formula, space group, case, method, remark, result
4H-Ge, -, "(0001) facet, H-terminated 20.0 Å slab", HSEsol, -, EA 4.1 eV
HfSiC2, "R3m, #160", "neutral Hf vacancy, 28-atom simulation cell", r²SCAN, -, total spin magnetic moment of the cell 2 Bohr magnetons; maximum spin magnetic moment on a single atom 0.404 Bohr magnetons
HfZrO4, Pmmn, "(010) surface, 5.4 Å film", PBE, -, surface energy 1.6 J/m^2
WMo, Imma, -, EAM (force field), -, mean atomic volume 16 Å3/atom
Zn4CdS5, "R3m, #160", "(11-20) facet, film thickness 5.8 Å", PBE, doubtful: it includes the strain energy of another functional's geometry, surface energy 0.5 J/m^2
Pd4GeSi3, "Pm, #6", -, LDA, -, density of states within about 0.4 eV of the Fermi energy 0.262 states/eV per atom
Zr3HfPb4O12, "I4mm, #107", -, PBEsol, -, conduction-band effective mass 0.32 mₑ
Zr2TiNbN4, C2/m, "(010) surface, 4.7 Å film", PBEsol, -, work function 2.9 eV
A15 Ta, -, "(001) facet, film thickness 5.9 Å", revPBE, -, density of states within about 0.2 eV of the Fermi energy 1.727 states/eV per atom
B20 CoGe, -, "(001) facet, film thickness 6.8 Å", PBE, -, work function 4.3 eV
AlGaAsSb, "R3m, #160", -, PET-OMat-S (machine-learned potential), -, minimum optical phonon frequency ω_min at the Γ point (imaginary modes negative) 55.50 1/cm
Al2ScN3, "P-3m1, #164", "O-on-N substitution (next to 1 Al and 4 Sc), 1/18 substitution", PBE, -, lattice parameter along the a axis 3.493 Å; cell parameter along the c axis 12.75 Å; average of the 5 shortest interatomic distances from the doping site 2.153 Å; change in average atomic volume -0.172 %